| crystal | symmetry | functional | result |
|---|---|---|---|
| K2S2O5 | P21/m, no. 11 | DFT (PBEsol) | calculated band gap 3.3 eV |
| delafossite CuGaO2 | R-3m | DFT (PBEsol) | formation energy -1.4 eV per atom |